DFT results

Q: What does PET-OMat-S (machine-learned potential) give for Ti2RuRhCo2Al2 (P-4m2)?
A: The minimum optical phonon frequency ω_min at the Γ point (imaginary modes negative) is 156.5 cm⁻¹.

Q: What does HISS give for WMnB (P4/mbm) (remark: doubtful)?
A: The minimum optical phonon frequency ω_min at the Γ point (imaginary modes negative) is 115.5 cm⁻¹.

Q: What does PET-OMAD-S (machine-learned potential) give for Ga₅InBSb₇ (R3m)?
A: The minimum optical phonon frequency ω_min at the Γ point (imaginary modes negative) is 18.80 cm⁻¹.

Task: estimate the r2SCAN+D3(BJ)-ATM result for C₈H₇BrSe₂ (P-1).
Answer: minimum optical phonon frequency ω_min at the Γ point (imaginary modes negative) 20.44 cm⁻¹